- amorphous InGaZnO4 of low density (5.53 g/cm³), H atom (of a hydroxyl; nearest O at 0.981 and 1.83 Å; its O has Zn at 1.93 Å (which has 4 O), Ga at 1.96 Å (5 O)) at interstitial H (charge -1; as a hydroxyl; nearest metals Ga at 2.4 Å, Zn at 2.5 Å, Zn at 2.5 Å, Zn at 2.9 Å and Ga at 3.1 Å): HSE06 on r2SCAN geometries (remark: such values missed their lab check, which had only other elements; a learned potential made the glass; it may ionize in a larger cell; metals trap two of the electrons, and in HSE06 such forms are almost never as stable as charge +1; includes a lasting rearrangement of the glass) quadrupole coupling C_Q of ²H 0.239 MHz, field-gradient asymmetry η 0.06